Calculated properties

amorphous InGaZnO4, O atom (bonded to 2 In and 1 Zn; 3.34 Å from the defect) at an O vacancy holding two H (charge 0; as one H on metal and a hydroxyl; the missing O was bonded to 3 In; nearest metals In at 2.0 Å, In at 2.1 Å, In at 2.3 Å, Zn at 3.0 Å and Zn at 3.2 Å) by LAK on r2SCAN geometries (remark: such values missed their lab check; a learned potential made the glass; it may ionize in a larger cell; includes a lasting rearrangement of the glass) -> ¹⁷O quadrupole coupling C_Q (eQV_zz/h) 3.00 MHz